At the hybrid DFT (HSE06) level, an Al_Hf-Si_Hf pair in baddeleyite-type hafnium oxide (charge 0, spin 1/2, about C1 symmetry, nucleus: Hf with 7 O at 2.03 to 2.32 Å, 2.14 Å from the atom with the most spin) (remark: a lower, rearranged state exists; the isotropic part lacks core polarization) shows an isotropic ¹⁷⁷Hf hyperfine coupling a of -13.7 MHz and an axial ¹⁷⁷Hf hyperfine coupling b (A∥ = a + 2b) of -0.35 MHz.